Calculated properties

crystal, symmetry, case, functional, remark, result
Mo, #229, "isolated 2.28 nm thick (111) slab, 25 atomic layers, 300 K, current along [1-21]", PBEsol on rescaled r²SCAN geometries, not checked against measurements, "ballistic electrical conductance per unit transverse length 15.3 G₀/nm; ballistic conductance per unit area 0.524 ×10¹⁵ S/m²; area-normalized ballistic conductance relative to bulk 0.410; conductivity ratio σ/σ_bulk assuming equal, constant relaxation times 0.169"
Al, #225, "isolated 2.99 nm thick (100) slab, 15 atomic layers, 300 K, current along [011]", RPBE on rescaled r²SCAN geometries, not checked against measurements, "ballistic electrical conductance per unit transverse length 52.4 G₀/nm; ballistic conductance per unit area 1.33 ×10¹⁵ S/m²; area-normalized ballistic conductance relative to bulk 0.923; conductivity ratio σ/σ_bulk assuming equal, constant relaxation times 0.855"
RhAl, #221, "isolated 0.74 nm thick (100) slab, 5 atomic layers, both faces Al-terminated, 300 K, current along [011]", RPBE on rescaled r²SCAN geometries, not checked against measurements; functionals differ widely on its moments, G_ball/W (ΔEF = -0.2 eV) 4.76 G₀/nm; G_ball/W (ΔEF = -0.1 eV) 6.01 G₀/nm; G_ball/W (ΔEF = +0.1 eV) 7.21 G₀/nm; G_ball/W (ΔEF = +0.2 eV) 9.56 G₀/nm
Os, #194, "isolated 1.78 nm thick (11-20) slab, 13 atomic layers, 300 K, current along [0001]", PBEsol + non-self-consistent spin-orbit coupling on rescaled r²SCAN geometries, not checked against measurements; the relaxation wasn't fully converged; functionals differ widely on its moments, "ballistic electrical conductance per unit transverse length 17.7 G₀/nm; ballistic conductance per unit area 0.771 ×10¹⁵ S/m²; area-normalized ballistic conductance relative to bulk 0.553; conductivity ratio σ/σ_bulk assuming equal, constant relaxation times 0.284"
MoSi2, #139, "isolated 1.17 nm thick (001) slab, 9 atomic layers, both faces Si-terminated and cut 1.29 Å above the next Mo layer, 300 K, current along [010]", PBEsol on rescaled r²SCAN geometries, not checked against measurements, G_ball/W (ΔEF = -0.2 eV) 7.31 G₀/nm; G_ball/W (ΔEF = -0.1 eV) 3.75 G₀/nm; G_ball/W (ΔEF = +0.1 eV) 5.12 G₀/nm; G_ball/W (ΔEF = +0.2 eV) 6.78 G₀/nm
Al3Sc, Pm-3m, "free-standing 1.89 nm thick (111) film, 8 atomic layers, with 3.5 F atoms/nm² adsorbed in an ordered layer on the top face, 300 K, current along [10-1]", RPBE on rescaled r²SCAN geometries, not checked against measurements, G_ball/W (ΔEF = -0.2 eV) 9.49 G₀/nm; G_ball/W (ΔEF = -0.1 eV) 8.43 G₀/nm; G_ball/W (ΔEF = +0.1 eV) 8.35 G₀/nm; G_ball/W (ΔEF = +0.2 eV) 8.30 G₀/nm
RuAl, #221, "isolated 1.94 nm thick (100) slab, 13 atomic layers, both faces Al-terminated, 300 K, current along [011]", r²SCAN, not checked against measurements, G_ball/W (ΔEF = -0.2 eV) 30.4 G₀/nm; G_ball/W (ΔEF = -0.1 eV) 27.7 G₀/nm; G_ball/W (ΔEF = +0.1 eV) 23.1 G₀/nm; G_ball/W (ΔEF = +0.2 eV) 19.9 G₀/nm
NiAl, #221, "isolated 1.82 nm thick (110) slab, 9 atomic layers, 300 K, current along [001]", r²SCAN, not checked against measurements, G_ball/W (ΔEF = -0.2 eV) 23.3 G₀/nm; G_ball/W (ΔEF = -0.1 eV) 23.0 G₀/nm; G_ball/W (ΔEF = +0.1 eV) 22.0 G₀/nm; G_ball/W (ΔEF = +0.2 eV) 21.5 G₀/nm
Pt, #225, "isolated 1.76 nm thick (100) slab, 9 atomic layers, 300 K, current along [001]", r²SCAN on rescaled PBEsol geometries, not checked against measurements, G_ball/W (ΔEF = -0.2 eV) 39.7 G₀/nm; G_ball/W (ΔEF = -0.1 eV) 38.4 G₀/nm; G_ball/W (ΔEF = +0.1 eV) 31.1 G₀/nm; G_ball/W (ΔEF = +0.2 eV) 28.8 G₀/nm
CoSi2, #225, "isolated 4.91 nm thick (111) slab, 48 atomic layers, both faces Si-terminated and cut 0.77 Å above the next Co layer, 300 K, current along [10-1]", r²SCAN, not checked against measurements, "ballistic electrical conductance per unit transverse length 47.3 G₀/nm; ballistic conductance per unit area 0.746 ×10¹⁵ S/m²; area-normalized ballistic conductance relative to bulk 0.934; conductivity ratio σ/σ_bulk assuming equal, constant relaxation times 0.781"
Mo3Si, #223, "isolated 0.78 nm thick (110) slab, 9 atomic layers, both faces Si-terminated, 300 K, current along [1-10]", PBEsol + non-self-consistent spin-orbit coupling on rescaled r²SCAN geometries, not checked against measurements, G_ball/W (ΔEF = -0.2 eV) 4.66 G₀/nm; G_ball/W (ΔEF = -0.1 eV) 5.66 G₀/nm; G_ball/W (ΔEF = +0.1 eV) 4.61 G₀/nm; G_ball/W (ΔEF = +0.2 eV) 4.89 G₀/nm
W, #229, "isolated 0.22 nm thick (110) slab, 1 atomic layer, 300 K, current along [001]", RPBE on rescaled r²SCAN geometries, not checked against measurements, G_ball/W (ΔEF = -0.2 eV) 9.56 G₀/nm; G_ball/W (ΔEF = -0.1 eV) 9.82 G₀/nm; G_ball/W (ΔEF = +0.1 eV) 9.49 G₀/nm; G_ball/W (ΔEF = +0.2 eV) 9.42 G₀/nm
PtSi, Pnma, "free-standing 0.56 nm thick (100) film, 8 atomic layers, both faces Si-terminated and cut 0.96 Å above the next Pt layer, 300 K, current along [001]", PBEsol on rescaled r²SCAN geometries, not checked against measurements, "ballistic electrical conductance per unit transverse length 5.26 G₀/nm; ballistic conductance per unit area 0.729 ×10¹⁵ S/m²; area-normalized ballistic conductance relative to bulk 1.83; conductivity ratio σ/σ_bulk assuming equal, constant relaxation times 1.34"
Ru, #194, "isolated 1.07 nm thick (0001) slab, 5 atomic layers, with 7.9 Cl atoms/nm² adsorbed in an ordered layer on the top face, 300 K, current along [11-20]", RPBE on rescaled r²SCAN geometries, not checked against measurements; the adsorbed atoms are so close that they probably repel and overlap, "ballistic electrical conductance per unit transverse length 18.7 G₀/nm; ballistic conductance per unit area 1.35 ×10¹⁵ S/m²; area-normalized ballistic conductance relative to bulk 0.940; conductivity ratio σ/σ_bulk assuming equal, constant relaxation times 0.660; G_bal/G_bal,clean along the same crystal direction 0.776"
Ir, #225, "isolated 0.67 nm thick (111) slab, 3 atomic layers, with 7.8 Cl atoms/nm² adsorbed in an ordered layer on the top face, 300 K, current along [10-1]", RPBE on rescaled r²SCAN geometries, not checked against measurements; the adsorbed atoms are so close that they probably repel and overlap, "ballistic electrical conductance per unit transverse length 13.2 G₀/nm; ballistic conductance per unit area 1.52 ×10¹⁵ S/m²; area-normalized ballistic conductance relative to bulk 0.761; conductivity ratio σ/σ_bulk assuming equal, constant relaxation times 0.527; G_bal/G_bal,clean along the same crystal direction 0.732"
Cu, #225, "isolated 1.43 nm thick (100) slab, 8 atomic layers, 300 K, current along [001]", RPBE on rescaled r²SCAN geometries, not checked against measurements, "ballistic electrical conductance per unit transverse length 18.7 G₀/nm; ballistic conductance per unit area 0.985 ×10¹⁵ S/m²; area-normalized ballistic conductance relative to bulk 0.937; conductivity ratio σ/σ_bulk assuming equal, constant relaxation times 0.893"
CoAl, #221, "isolated 3.99 nm thick (110) slab, 20 atomic layers, 300 K, current along [001]", GGA-PBEsol, not checked against measurements, "ballistic electrical conductance per unit transverse length 26.2 G₀/nm; ballistic conductance per unit area 0.509 ×10¹⁵ S/m²; area-normalized ballistic conductance relative to bulk 1.05; conductivity ratio σ/σ_bulk assuming equal, constant relaxation times 0.864"
Nb, #229, "isolated 3.05 nm thick (110) slab, 13 atomic layers, 300 K, current along [001]", PBEsol on rescaled r²SCAN geometries, not checked against measurements, G_ball/W (ΔEF = -0.2 eV) 75.2 G₀/nm; G_ball/W (ΔEF = -0.1 eV) 73.7 G₀/nm; G_ball/W (ΔEF = +0.1 eV) 64.3 G₀/nm; G_ball/W (ΔEF = +0.2 eV) 58.9 G₀/nm
TiSi2, #70, "isolated 1.07 nm thick (001) slab, with a the shortest axis and c the longest, 5 atomic layers, 300 K, current along [100]", r²SCAN, "not checked against measurements; magnetic here, unlike the bulk, perhaps spuriously; functionals differ widely on its moments", G_ball/W (ΔEF = -0.2 eV) 6.81 G₀/nm; G_ball/W (ΔEF = -0.1 eV) 5.91 G₀/nm; G_ball/W (ΔEF = +0.1 eV) 6.88 G₀/nm; G_ball/W (ΔEF = +0.2 eV) 7.54 G₀/nm
CoSi, #198, "isolated 0.44 nm thick (100) slab, 8 atomic layers, both faces Co/Si-terminated and cut 0.87 Å above the next Co/Si layer, 300 K, current along the more conductive in-plane <100> axis", PBEsol on rescaled r²SCAN geometries, not checked against measurements; the relaxation wasn't fully converged; functionals differ widely on its moments, G_ball/W (ΔEF = -0.2 eV) 2.42 G₀/nm; G_ball/W (ΔEF = -0.1 eV) 1.74 G₀/nm; G_ball/W (ΔEF = +0.1 eV) 2.05 G₀/nm; G_ball/W (ΔEF = +0.2 eV) 2.74 G₀/nm
IrAl, Pm-3m, "free-standing 0.64 nm thick (110) film, 3 atomic layers, with 7.9 F atoms/nm² adsorbed in an ordered layer on the top face, 300 K, current along [001]", PBEsol + non-self-consistent spin-orbit coupling on rescaled r²SCAN geometries, not checked against measurements, "ballistic electrical conductance per unit transverse length 6.92 G₀/nm; ballistic conductance per unit area 0.845 ×10¹⁵ S/m²; area-normalized ballistic conductance relative to bulk 2.59; conductivity ratio σ/σ_bulk assuming equal, constant relaxation times 2.14; G_bal/G_bal,clean along the same crystal direction 0.809"
Au, #225, "isolated 0.71 nm thick (111) slab, 3 atomic layers, 300 K, current along [1-21]", RPBE on rescaled r²SCAN geometries, not checked against measurements, G_ball/W (ΔEF = -0.2 eV) 7.51 G₀/nm; G_ball/W (ΔEF = -0.1 eV) 7.96 G₀/nm; G_ball/W (ΔEF = +0.1 eV) 8.26 G₀/nm; G_ball/W (ΔEF = +0.2 eV) 8.04 G₀/nm
RhSi, #62, "isolated 0.31 nm thick (010) slab, 2 atomic layers, 300 K, current along [100]", RPBE on rescaled r²SCAN geometries, not checked against measurements; very sensitive to the Fermi level, "ballistic electrical conductance per unit transverse length 1.57 G₀/nm; ballistic conductance per unit area 0.389 ×10¹⁵ S/m²; area-normalized ballistic conductance relative to bulk 3.36; conductivity ratio σ/σ_bulk assuming equal, constant relaxation times 7.16"
IrSi, #62, "isolated 0.55 nm thick (100) slab, 6 atomic layers, both faces Si-terminated and cut 1.00 Å above the next Ir layer, 300 K, current along [001]", PBEsol + non-self-consistent spin-orbit coupling on rescaled r²SCAN geometries, not checked against measurements, G_ball/W (ΔEF = -0.2 eV) 4.77 G₀/nm; G_ball/W (ΔEF = -0.1 eV) 3.65 G₀/nm; G_ball/W (ΔEF = +0.1 eV) 4.40 G₀/nm; G_ball/W (ΔEF = +0.2 eV) 5.14 G₀/nm